formula  system  functional  remark  result
elementary step Ru(1,3-cyclohexadiene)* + O* → Ru* + cyclo[CH(O)CH2CH2CHCHCH]* over Ru(10-11)  chd: 1,3-cyclohexadiene  harmonic transition-state theory on RPBE//rev-vdW-DF2  an adsorbate's ring lies on the surface, and has nearly left its metal; the saddle is only one stage's, and another may be higher; DFT didn't follow the whole path  log10 of the forward rate constant in s⁻¹ at 200 °C, per site at unit coverages -10.8; log10 of the forward rate constant in s⁻¹ at 300 °C, per site at unit coverages -6.8; log10 of the forward rate constant in s⁻¹ at 400 °C, per site at unit coverages -4.0
SiH3N(CH3)2* → SiH2N(CH3)2* + H* elementary reaction on Si-terminated PtSi ((011) facet, axes b < a < c) with an F precoverage of 5.1 per nm²  1.58 nm² surface supercell  harmonic transition-state theory on rev-vdW-DF2  this method missed its lab check on clean surfaces' barriers; the surface itself rearranges; the layer rearranges into a higher form than its reference, and a lower one may exist; DFT didn't follow the whole path; may be too fast, as any rise to the separated fragments isn't counted  log10 of the forward rate constant in s⁻¹ at 200 °C 7.4; log10 of the forward rate constant in s⁻¹ at 300 °C 8.1; log10 of the forward rate constant in s⁻¹ at 400 °C 8.6
the reaction AlF2* → AlF* + F* on Al-terminated NiAl(100)  -  harmonic transition-state theory on optB88-vdW//rev-vdW-DF2  the same calculation in rev-vdW-DF2 missed its lab check on barriers  log10 of the forward rate constant in s⁻¹ at 200 °C 8.9; log10 of the forward rate constant in s⁻¹ at 300 °C 9.7; log10 of the forward rate constant in s⁻¹ at 400 °C 10.1; log10 of the reverse rate constant in s⁻¹ at 300 °C, per site at unit coverages 5.9
Zn(C2H5)2* fragmentation step giving Zn(C2H5)* + C2H5* on an Pt(111) slab  -  harmonic transition-state theory on r2SCAN+rVV10//rev-vdW-DF2  the same calculation in rev-vdW-DF2 missed its lab check on barriers; it probably has a faster way to split; the saddle is mainly another motion than the bond's breaking  log10 of the forward rate constant in s⁻¹ at 200 °C 12.4; log10 of the forward rate constant in s⁻¹ at 300 °C 12.4; log10 of the forward rate constant in s⁻¹ at 400 °C 12.4; log10 of the reverse rate constant in s⁻¹ at 300 °C, per site at unit coverages 0.2; log10 of the probability of reaction per surface impingement from the gas at 300 °C 0.0